Computed values

alpha-quartz silicon dioxide, B$_{Si}$-Ge$_{Si}$ complex, charge 0, spin 1/2, about C1 symmetry, nucleus: Si with 4 O at 1.61 to 1.62 Å, 3.65 Å from the atom with the most spin / PBEsol on HSE06 geometries (remark: the isotropic part lacks core polarization) / isotropic HFCC of ²⁹Si: 1.75 MHz / b(²⁹Si) (A∥ = a + 2b): -0.34 MHz
beta-trisilicon tetranitride, Ta$_{Si}$, charge 0, spin 1/2, about Cs symmetry, nucleus: Si with 4 N at 1.73 to 1.74 Å, 4.59 Å from the atom with the most spin / PBEsol on HSE06 geometries (remark: the isotropic part lacks core polarization) / isotropic HFCC of ²⁹Si: -29.1 MHz / b(²⁹Si) (A∥ = a + 2b): -1.65 MHz
diamond cubic elemental silicon in Fd$\bar{3}$m, Ga$_{Si}$-Zn$_{Si}$ complex, charge 0, spin 1/2, about Cs symmetry, nucleus: Si with 1 Zn at 2.32 Å and 3 Si at 2.33 to 2.36 Å, 4.06 Å from the atom with the most spin / DD-PBE0 on HSE06 geometries (remark: probably depends on the cell's size; rough, as it's sensitive to the k-mesh; the isotropic part lacks core polarization) / isotropic HFCC of ²⁹Si: 9.73 MHz / b(²⁹Si) (A∥ = a + 2b): -1.36 MHz
Si2N2O in Cmc21, N on O's site, charge 0, spin 1/2, about Cs symmetry, nucleus: Si with 1 O at 1.62 Å and 3 N at 1.72 Å, 4.17 Å from the atom with the most spin, mean of 2 alike / PBEsol on HSE06 geometries (remark: the isotropic part lacks core polarization) / isotropic HFCC of ²⁹Si: -4.92 MHz / b(²⁹Si) (A∥ = a + 2b): -0.69 MHz
zincblende Si$_{0.5}$Ge$_{0.5}$, V$_{Si}$, an ordered alloy, charge -2, spin 1, about C3v symmetry, nucleus: Si with 4 Ge at 2.40 to 2.41 Å, 6.22 Å from the atom with the most spin, mean of 6 alike / PBEsol on HSE06 geometries (remark: the ground state is unsure; the isotropic part lacks core polarization) / isotropic HFCC of ²⁹Si: -5.01 MHz / b(²⁹Si) (A∥ = a + 2b): -0.96 MHz
4H-carborundum in P6$_3$mc, Cl$_{C}$-V$_{C}$ complex, 4H polytype, charge +2, spin 1/2, on the quasi-cubic site of C and the quasi-cubic site of C, about C1 symmetry, nucleus: Si with 2 C at 2.01 to 2.04 Å and 3 Si at 2.30 to 2.65 Å, 2.65 Å from the atom with the most spin / DD-PBE0 on HSE06 geometries (remark: the isotropic part lacks core polarization) / isotropic HFCC of ²⁹Si: 67.1 MHz / b(²⁹Si) (A∥ = a + 2b): -8.49 MHz
hafnium orthosilicate in I4$_1$/amd, V$_{Hf}$, charge -3, spin 1/2, about Cs symmetry, nucleus: Si with 4 O at 1.58 to 1.66 Å, 3.24 Å from the atom with the most spin / r2SCAN on HSE06 geometries (remark: this charge is never the stable one; the isotropic part lacks core polarization) / isotropic HFCC of ²⁹Si: 2.63 MHz / b(²⁹Si) (A∥ = a + 2b): -0.26 MHz